{"formula": "initially bare NiSi(010), in the setting Pnma, whose b is the shortest axis, after adsorbing 14.2 H per nm²", "case": "reaction 1/2 H2(g) → H(surface), 1.13 nm² cell", "xc": "rev-vdW-DF2//r2SCAN+rVV10", "remark": "not checked against measurements; a rebuilt layer, which a real surface needn't reach; the starting surface has a lower form", "coverage-averaged reaction energy, 0 → this coverage [eV]": -0.27, "ΔE_r averaged over the coverage interval starting at 10.6 nm⁻² and ending at this coverage [eV]": -0.06}
{"formula": "oxidation of the Ge–Si linkage in the SiGe model compound Ge(GeH3)(SiH3)(OH)–SiH3 with AcOOH in H2O", "case": "3 extra explicit H2O, [etchant] = 1 M, multistep oxidation pathway", "xc": "ωB97M-V/C-PCM//B3LYP-D4", "remark": "this method missed its lab check", "reactant-complex free energy at 25 °C, referenced to the free reactants [kJ/mol]": 23.0, "Gibbs free energy of the first transition state (Si-O bond formation) relative to the separated reactants at 25 °C [kJ/mol]": 101.6, "free energy of INT1 (bond still intact) relative to isolated reactants at 25 °C [kJ/mol]": 81.8, "Gibbs energy of the second intermediate relative to the separated reactants (with the bond whole, 25 °C) [kJ/mol]": 59.3, "Gibbs energy of the third transition state relative to the separated reactants (Ge-O forms, Ge-Si breaks and O-O breaks, 25 °C) [kJ/mol]": 73.2, "ΔG of the product complex vs. separated reactants (25 °C) [kJ/mol]": -428.1}
{"formula": "all-amorphous Al2O3-on-InGaZnO4 stack", "case": "In atom (bonded to 5 O at 2.04 to 2.23 Å; 6.5 Å into the amorphous InGaZnO4 from the interface) in a stack", "xc": "HSE06", "remark": "one small model of the interface", "IAO partial charge on In in the ground state [e]": 1.18}
{"formula": "gas-phase dissociative ionization e⁻ + SnCl2(NHMe2) → SnCl2 + HNMe2⁺ + 2 e⁻", "xc": "PBE0-D3(BJ)//ωB97X-D3(BJ)", "remark": "not checked against measurements", "reaction threshold energy from thermochemistry at 0 K [eV]": 9.20}